Simulation summary

## Ge2ZrSiO6 [Pmm2], lattice parameters set to Ge2ZrTiO6 values
DFT (r2SCAN) results
electron effective mass: 0.42 m_e